DFT results

With HSE06, we obtain for chlorine substituting for oxygen in amorphous InGaZnO$_{4}$ with a low density of 5.53 g/cm³ (O site, original bond lengths 1.87 Å (Ga) and 2.11, 2.24, 2.42 Å (In)) (remark: a learned potential made the glass; not checked against measurements; one site in one model; includes a lasting rearrangement of the glass) a Fermi level, counted upwards from the conduction band minimum, at which the ion takes two electrons and parts into a neutral O vacancy and a distant ion (charge +1) of 0.24 eV.
With HSE06, we obtain for F_O in amorphous In-Ga oxide (In:Ga = 1:1) (O site, d(Ga–O) = 1.84, 1.86 Å and d(In–O) = 2.08 Å in the defect-free cell) (remark: a learned potential made the glass; not checked against measurements; one site in one model) a Fermi level, counted upwards from the conduction band minimum, at which the ion takes two electrons and parts into a neutral O vacancy and a distant ion (charge +1) of 0.68 eV.